Computed values

Task: estimate the DFT-r2SCAN result for La2Ni2In (P4/mbm) (r2SCAN structure).
Answer: resistivity–mean free path product for transport along a, constant-λ approximation 17.4 ×10⁻¹⁶ Ω m², ρλ along the c axis at constant λ 13.2 ×10⁻¹⁶ Ω m² and ρλ product (constant mean free path, from the direction-averaged conductivity) 15.8 ×10⁻¹⁶ Ω m²

Q: What does CCSD(T)//ωB97X-D3(BJ) give for gaseous PbOF2 (name: difluorooxolead) (remark: not checked against measurements; not a one-electron transition, so may not be a spectrum's first strong band)?
A: The anion vertical detachment energy is 4.76 eV.

Q: What does r2SCAN-D4//ωB97X-D3(BJ) give for the gas-phase dissociative electron attachment e⁻ + AlMe2(OAc) → AlMe(OAc)⁻ + CH3 (remark: not checked against measurements)?
A: The thermodynamic energy threshold E_thr at 0 K is 2.71 eV.

Q: What does r2SCAN ΔSCF on r2SCAN+rVV10 geometries give for a Cl atom (in Cl3Ti; bonded to Ti) of reacted TiCl4 (split into Cl3Ti (on O and Ru) and Cl (on Ru)) on Ru(0001), with a quarter layer of O in hcp hollows (2×2) (coverage 0.99 per nm²) (remark: not checked against measurements; other products may be lower)?
A: The Cl 2p3/2 BE shift (after adding the work function of the surface without adsorbates, reference: Cl attached to Ti in TiCl4 vapor) is -2.71 eV, the initial-state Cl 2p3/2 chemical shift referenced to Ti-bonded Cl in the free TiCl4 molecule, after adding the surface's pre-adsorption work function is -0.78 eV and the final-state contribution to the Cl 2p3/2 core-level shift relative to Cl bonded to Ti in gas-phase TiCl4, with the work function of the adsorbate-free surface added is -1.93 eV.

Q: What does r2SCAN ΔSCF on r2SCAN+rVV10 geometries give for an O atom (bonded to C; one of 6 alike) of gaseous dicobalt hexacarbonyl tert-butylacetylene (CCTBA) (isolated molecule)?
A: The EB(O 1s) (E_vac = 0, calibrated to one experimental line) is 539.49 eV, the ΔBE(O 1s) vs. gas-phase H2O (reference O bonded to 2 H) is -0.41 eV, the initial-state contribution to the oxygen 1s chemical shift from oxygen with 2 bonded hydrogen neighbours in H2O vapour is 2.24 eV and the final-state effect on the O 1s core-electron binding energy shift from O bonded to 2 H in gaseous H2O is -2.65 eV.

Q: What does DFT-r2SCAN give for a (Ga2Al)≡N• dangling bond near the SiO2/polar Al0.25Ga0.75N interfaces (SiO2/N-polar Al0.25Ga0.75N(000-1) interface 2, 1.1 Å away on the Al0.25Ga0.75N side, EF = EV(Al0.25Ga0.75N), relative to H2 molecules) (remark: one site in one model; not checked against measurements)?
A: The defect formation energy from the H-passivated site, charge state 0 is 2.57 eV and the defect formation energy from the H-passivated site, charge state -1 is 3.81 eV.

Task: estimate the ωB97M-V//ωB97X-D3(BJ) result for gaseous HfCl(OH)2 (name: chlorodihydroxohafnium).
Answer: Hf 6s weight in the excess-electron MO of the relaxed anion 46 %, Hf 5d weight in the excess-electron MO of the relaxed anion 40 %, share of the attached electron's orbital in the relaxed anion not accounted for by the isolated atoms' occupied shells 8 % and r_rms of the extra electron's orbital in the relaxed anion 2.2 Å

Q: What does B2GP-PLYP-D3(BJ)//ωB97X-D3(BJ) give for the gas-phase ion-pair formation e⁻ + AlMe2(nBu) → AlMe(nBu)⁺ + CH3⁻ + e⁻ (remark: not checked against measurements)?
A: The thermodynamic energy threshold E_thr at 0 K is 9.14 eV.

Task: estimate the DFT-r2SCAN result for a Zn atom (bonded to 4 O; 3.40 Å from the defect) at interstitial H (charge -1; as a hydroxyl; nearest metals Ga at 2.4 Å, Zn at 2.4 Å, Ga at 2.7 Å, Ga at 2.8 Å and Ga at 2.8 Å) in a-Ga-Zn-O (cation ratio Ga:Zn = 1:1) (remark: such values missed their lab check; a learned potential made the glass; metals trap two of the electrons, and in HSE06 such forms are almost never as stable as charge +1; includes a lasting rearrangement of the glass).
Answer: ⁶⁷Zn quadrupolar coupling constant C_Q 14.8 MHz and EFG tensor asymmetry 0.66

Task: estimate the DFT-PBEsol result for the anatase polymorph of TiO2 with 1 Ba and 2 Ta incorporated substitutionally at Ti sites for every 8 formula units (energetically preferred among sampled configurations, mechanically free, P2 structure) (remark: not checked against measurements).
Answer: computed band-gap energy 1.91 eV

Q: What does transition-state theory on optB88-vdW//r2SCAN+rVV10 give for MoO2Cl2 adsorbed on a full inhibitor layer of butyl(dimethylamino)dimethylsilane (bound by SiMe2(nBu)(NMe2) → SiC8H20N* + ½ H2; 2.0 per nm²) on bare Mo(110) (1.54 nm² cell) (remark: not checked against measurements; the adsorbed precursor is ionized, so this holds only at about one per cell; with estimated vibrations)?
A: The Arrhenius activation energy Ea,des for desorption of the intact molecule, T = 400 °C is 1.06 eV, the log10 of the rate coefficient for molecular desorption in s⁻¹ at 250 °C is 6.2, the log10 of the rate coefficient for molecular desorption in s⁻¹ at 400 °C is 8.5 and the log10 of the rate coefficient for molecular desorption in s⁻¹ at 550 °C is 9.9.

Task: estimate the rev-vdW-DF2 result for SiH3Cl(ads) on the mixed Mo–Si termination of tetragonal MoSi2(110).
Answer: nearest-neighbour Si_ads–Mo_surf distance 2.52 Å, nearest-neighbour H_ads–Mo_surf distance 1.81 Å, nearest-neighbour Cl_ads–Mo_surf distance 2.58 Å, max. Si-H bond length (adsorbate) 1.76 Å and adsorbate Si–Cl bond length 2.42 Å

Task: estimate the B2GP-PLYP-D3(BJ)//ωB97X-D3(BJ) result for gaseous IrF5⁺ (quartet, cation of: iridium pentafluoride) (remark: the doublet is spin-contaminated, so the true gap may differ much).
Answer: Eel(doublet) − Eel(quartet) 0.46 eV

Q: What does DFT-r2SCAN give for Cl on O's site in amorphous In-Ga-Zn oxide (In:Ga:Zn = 3:2:1) (at an O site originally bonded to Ga at 1.88 Å, Zn at 1.98 Å, In at 2.36 Å, In at 2.58 Å) (remark: a learned potential made the glass; not checked against measurements; one site in one model)?
A: The reaction energy for filling the oxygen vacancy with ½Cl2 (charge state 0 → +1, Fermi level at the CBM, negative if favorable) is -3.22 eV and the reaction energy for filling the oxygen vacancy with ½Cl2 (charge state +2 → +1, Fermi level at the CBM, negative if favorable) is -2.88 eV.

Task: estimate the transition-state theory on HSE06-D3(BJ)//r2SCAN+rVV10 result for tricarbonyl(trimethylenemethane)ruthenium adsorbed on a full inhibitor layer of (dimethylamino)trimethylsilane (bound by SiMe3(NMe2) + H* → SiC3H9* + C2H7N; 3.0 per nm²) on hydroxylated ZrO2(-111) in the monoclinic phase, with 4.5 bridging OH/nm² (lateral cell area: 1.33 nm²) (remark: not checked against measurements; with estimated vibrations).
Answer: log10 of the rate coefficient for molecular desorption in s⁻¹ at 150 °C 12.9

Task: estimate the HSE06 on r2SCAN geometries result for the 78 O atoms in amorphous In-Zn oxide (In:Zn = 1:5) (defect-free, quenched sample 2) (remark: such values missed their lab check; a learned potential made the glass).
Answer: mean abs(C_Q) of O-17 over all sites 2.41 MHz, average magnitude of C_Q(¹⁷O) for the 73 O atoms bonded to 4 metals 2.40 MHz and average magnitude of C_Q(¹⁷O) for the 4 O atoms bonded to 5 metals 2.07 MHz